DFT results

Al₃CrGe₂La₃(101̄0) slab [P6̄2m], t_film = 6.2 Å
functional: r2SCAN+rVV10
density of states within about 0.2 eV of the Fermi energy: 0.436 states/eV per atom
spin polarisation near the Fermi level: -14.73 %
largest local magnetic moment (spin contribution): 3.756 μ_B

AsNbP₂Ta₂(010) slab [Amm2], t_film = 5.0 Å
functional: r2SCAN
density of states within about 0.2 eV of the Fermi energy: 0.489 states/eV per atom

Ir₂MgTi₂, (101)-oriented film, thickness ≈ 11 Å, indices referred to the ordered cell, Ru substituted for the outermost Ir
functional: PBEsol
density of states within about 0.2 eV of the Fermi energy: 0.714 states/eV per atom

Au₃InMg₂Y₃(010) slab [Amm2], t_film = 6.5 Å
functional: TASK
density of states within about 0.2 eV of the Fermi energy: 0.919 states/eV per atom

Sr2PbGe2 [Cmmm], (100) surface, 4.0 Å film
functional: PBEsol
remark: doubtful
density of states within about 0.2 eV of the Fermi energy: 0.849 states/eV per atom

ordered In₀.₂₅Ga₀.₇₅(100) slab [I4/mmm], t_film = 6.1 Å
functional: optB88-vdW
remark: doubtful
density of states within about 0.2 eV of the Fermi energy: 0.409 states/eV per atom

Sc3As2S [Immm], (010) surface, 10.7 Å film
functional: LDA
remark: doubtful
density of states within about 0.2 eV of the Fermi energy: 0.273 states/eV per atom

GdAgSi [P-62m], (10-10) surface, 12.1 Å film
functional: r2SCAN
density of states within about 0.2 eV of the Fermi energy: 0.253 states/eV per atom
spin polarisation near the Fermi level: 47.71 %
largest local magnetic moment (spin contribution): 7.118 μ_B